Simulation summary

When Li2BiInS4 in C2/c is calculated with DFT (r2SCAN), the mean atomic volume is 20.5 Å^3/atom.
When ordered Cs0.5Rb0.5I in R-3m, no. 166 is calculated with r²SCAN+rVV10, the mean atomic volume is 52.5 Å^3/atom.